DFT results

compound  symmetry  case  functional  remark  result
LiRuIn2  Fm-3m  -  r²SCAN with spin–orbit coupling  not checked against measurements  ballistic conductance per area (across the (001) plane) 0.754 ×10¹⁵ S/m²; ballistic conductance per area (across the (110) plane) 0.746 ×10¹⁵ S/m²; ballistic conductance per area (across the (111) plane) 0.735 ×10¹⁵ S/m²; ballistic conductance per area (mean over all planes) 0.747 ×10¹⁵ S/m²
Ta2Be17  R-3m  r2SCAN structure  LAK  -  ballistic conductance per area (across the (0001) plane) 0.501 ×10¹⁵ S/m²; ballistic conductance per area (across the (10-10) plane) 0.465 ×10¹⁵ S/m²; ballistic conductance per area (across the (11-20) plane) 0.462 ×10¹⁵ S/m²; ballistic conductance per area (across the (10-11) plane) 0.479 ×10¹⁵ S/m²